DFT results

monoclinic As5Ga6P [C2], +2% [100] uniaxial strain
functional: HSE
maximum first-shell As–neighbour separation r_max: 2.476 Å
mean lateral strain ε_lat: -0.494 %

orthorhombic AsW [Cmcm], -3% (001) biaxial strain
functional: r²SCAN
maximum first-shell As–neighbour separation r_max: 2.885 Å
lattice strain perpendicular to the (001) planes: 3.783 %

monoclinic ordered In0.5Ga0.5B2As3 [Cm], -3% [001] uniaxial strain
functional: HSE
maximum first-shell As–neighbour separation r_max: 2.160 Å
mean lateral strain ε_lat: 0.647 %

monoclinic ordered NbAs0.5P0.5 [Cm], -1.5% [001] uniaxial strain
functional: r²SCAN
maximum first-shell As–neighbour separation r_max: 2.622 Å
mean lateral strain ε_lat: 0.485 %